According to r2SCAN+rVV10, rock-salt nickelous oxide has a density ρ of 6.94 g cm⁻³, an energy above the lowest-energy combination of other phases of -102 meV per atom and an atomisation energy per atom of 5.09 eV per atom. In the lab, it shows a density of 6.67 g/cm³ (bunsenite) and a cohesive energy of 219 kcal/mol. At the DFT (r2SCAN) level, KCu2NbS4 (Ama2) shows a density ρ of 3.41 g cm⁻³, an energy above the lowest-energy combination of other phases of -8 meV per atom and an atomisation energy per atom of 4.36 eV per atom. At the r2SCAN+rVV10 level, monoclinic Ag2ZrTe3 (C2/m) shows a density ρ of 6.87 g cm⁻³, an energy above the lowest-energy combination of other phases of 7 meV per atom and an atomisation energy per atom of 3.87 eV per atom. According to DFT-PBE, orthorhombic K2BaPt2 (Ibam) has a density ρ of 5.08 g cm⁻³, an energy above the lowest-energy combination of other phases of 302 meV per atom and an atomisation energy per atom of 3.10 eV per atom. At the DFT (r2SCAN) level, tetragonal LuCo4B4 (P42/nmc) (spin-restricted) shows a density ρ of 8.97 g cm⁻³, an atomisation energy per atom of 5.76 eV per atom and a density of states at the Fermi level of 0.58 per eV per atom. According to DFT (r2SCAN), hexagonal GdPtIn (P-62m) has a density ρ of 11.70 g cm⁻³, an energy above the lowest-energy combination of other phases of -96 meV per atom, an atomisation energy per atom of 5.12 eV per atom and a density of states at the Fermi level of 0.51 per eV per atom. At the DFT (r2SCAN) level, tetragonal PtGaAl (P4/mbm) shows a density ρ of 9.53 g cm⁻³, an energy above the lowest-energy combination of other phases of 210 meV per atom, an atomisation energy per atom of 4.64 eV per atom and a density of states at the Fermi level of 0.31 per eV per atom. According to r2SCAN+D4, BIBO (BIBO) has a density ρ of 5.10 g cm⁻³ and an energy above the lowest-energy combination of other phases of 27 meV per atom. Experimentally, it has a density of 4.896 g/cm³. At the DFT (r2SCAN) level, trigonal La8Bi3I8 (P-3m1) shows a density ρ of 5.67 g cm⁻³, an energy above the lowest-energy combination of other phases of 31 meV per atom, an atomisation energy per atom of 4.00 eV per atom and a density of states at the Fermi level of 0.36 per eV per atom. At the r2SCAN+rVV10 level, tetragonal LiVO2F2 (I41md) shows a density ρ of 3.41 g cm⁻³, an energy above the lowest-energy combination of other phases of 68 meV per atom and an atomisation energy per atom of 5.14 eV per atom. At the DFT (r2SCAN) level, Mg3Nb6O11 (P-3m1) shows a density ρ of 5.66 g cm⁻³, an energy above the lowest-energy combination of other phases of -18 meV per atom and an atomisation energy per atom of 6.43 eV per atom. At the DFT (r2SCAN) level, tetragonal lithium monosilicide (LiSi) (I41/amd) shows a density ρ of 2.08 g cm⁻³, an energy above the lowest-energy combination of other phases of 81 meV per atom, an atomisation energy per atom of 3.25 eV per atom and a density of states at the Fermi level of 0.20 per eV per atom. In experiments on LiSi (I41/a), the density is 1.852 g/cm³.